DFT results

Calculations on SiHI3* → SiHI2* + I* on the Si-terminated TaSi2(10-12) surface with harmonic transition-state theory on rev-vdW-DF2 (remark: this method missed its lab check on barriers) yield a log10 of the forward rate coefficient in s⁻¹ at 200 °C of 10.5, a log10 of the forward rate coefficient in s⁻¹ at 300 °C of 10.8, a log10 of the forward rate coefficient in s⁻¹ at 400 °C of 11.1 and a log10 of the reaction probability per incident gas molecule at 300 °C of -0.8.
With r2SCAN, we obtain for a-In-Ga-O (In:Ga = 1:2) containing an H_i defect (180-atom sample no. 5) (remark: a learned potential made the glass; not checked against measurements; the RPA puts such levels lower in energy) a conduction band minimum minus the (+1/-1) transition level from the lowest formation energy over sites in each charge state (only the hydride included for -1) of -0.81 eV and a trap depth below EC of the (+1/-1) level, with the energetically preferred site taken for each charge of -0.61 eV.
With PBE0-D3(BJ)//ωB97X-D3(BJ), we obtain for the gas-phase dissociative electron attachment e⁻ + Si(OEt) → Si⁻ + OEt (remark: not checked against measurements; a structure keeps a stray imaginary mode) a thermodynamic threshold energy at 0 K of 2.92 eV.
With HSE06 ΔSCF on r²SCAN geometries, we obtain for a Ga atom (neighbours O at 1.82, 1.87 and 1.88 Å; H at 1.56 Å; nearest metal Zn at 2.91 Å; 1.56 Å from the defect) at interstitial H (charge -1; as H on metal; nearest metals Ga at 1.6 Å, Zn at 2.1 Å, In at 3.1 Å, Zn at 3.2 Å and In at 3.3 Å) in In-Ga-Zn oxide (amorphous, 3:1:2 metal atomic ratio) (remark: not checked against measurements; a learned potential made the glass; usually not the lowest form at this charge; includes a lasting rearrangement of the glass; without the cell's charged background, about 0.2 eV higher per unit of positive charge) an EB(Ga 2p) − ⟨EB(Ga 2p, defect-free film)⟩ of -0.24 eV.
Calculations on the reaction O-H* + O-Zr(NMe2)3* → (O)2Zr(NMe2)2* + HNMe2 (later ligand exchange; following O-H* + Zr(NMe2)4 → O-Zr(NMe2)3* + HNMe2; the grafted Zr is bonded to two O of the surface) on hydroxylated ZrO2 (monoclinic) (-111), 4.5 bridging OH/nm^2 (1.33 nm² cell) with RPBE//r²SCAN+rVV10 (remark: not checked against measurements) yield an E_rxn to the isolated products, best site sampled of -0.36 eV and a reaction energy to the adsorbed products, before desorption of 0.17 eV.
With CCSD(T)//ωB97X-D3(BJ), we obtain for gaseous BMe(NH2)2 (name: diamino(methyl)borane) a vertical ionization energy of 9.31 eV.
Calculations on a Zn atom (neighbours O at 2.00, 2.01, 2.05 and 2.08 Å; H at 1.68 Å; nearest metal Zn at 2.80 Å; 1.68 Å from the defect) at interstitial H (charge 0; as H on metal; nearest metals Zn at 1.7 Å, Zn at 2.0 Å, Zn at 2.2 Å, Zn at 2.7 Å and Zn at 2.8 Å) in amorphous indium-zinc oxide (1:3 In:Zn) with HSE06 on r²SCAN geometries (remark: a learned potential made the glass; the structure isn't a minimum in HSE06; this form is never the stable one in HSE06) yield a s contribution to the local spin moment in the PAW sphere of 0.001 electrons, an atomic p spin population (PAW sphere) of 0.018 electrons and a local d spin magnetization in the PAW sphere of 0.056 electrons.
With B2GP-PLYP-D3(BJ)//ωB97X-D3(BJ), we obtain for the gas-phase dissociative ionization e⁻ + Si(OMe)3(OEt) → Si(OMe)2(OEt) + OCH3⁺ (rearranged) + 2 e⁻ (remark: not checked against measurements) a thermodynamic threshold energy at 0 K of 12.49 eV.
With rev-vdW-DF2, we obtain for SiHF3* → SiHF2* + F* on Ni/Si-terminated NiSi(111) a fluorine-silicon distance in the activated complex (bond being broken) of 1.76 Å, an absolute value of the transition-state imaginary frequency, frozen slab of 187 cm^-1, a Bader charge on the adsorbate in the transition state (net) of -0.33 e and a ZPE difference between transition state and initial state of -0.05 eV.
Calculations on a free-standing HfO2 slab (parent phase: polar orthorhombic Pca21, orientation: (010), cation layers: 6) (polar axis c, with 2 HF taken up on each face per 26 Å² cell) with one-shot HSE06 on r²SCAN+rVV10 orbitals and geometries (remark: not checked against measurements; sensitive to the arrangement of H; the k-mesh can miss a band edge) yield a mean electron affinity χ of the two faces, referenced to the bulk conduction band minimum of 2.37 eV.
With DD-PBE0 on HSE06 geometries, we obtain for Zn on Al's site in α-Al2O3 [R-3c] (charge +1, spin 1, about C3 symmetry, nucleus: Zn with 6 O at 1.93 to 2.08 Å, part of the defect, 2.08 Å from the atom with the most spin) a ⁶⁷Zn electric quadrupole coupling e²qQ/h of 9.68 MHz and a Voronoi spin population of the atom of 0.157 electrons.
Calculations on polar orthorhombic Hf0.5Zr0.5O2 (space group 29) with cation-site La at 6.25% and compensating O vacancies on 1.56% of the O sublattice (stress-free, one quasi-random Hf15Zr15La2O63 cell) with LDA yield an εr^S (static, mean) of 23.7, a static k value along the long a-axis at fixed strain of 20.9, a static dielectric constant along b at fixed strain of 25.1 and a polar-axis (c) static dielectric constant, strain-clamped of 25.1.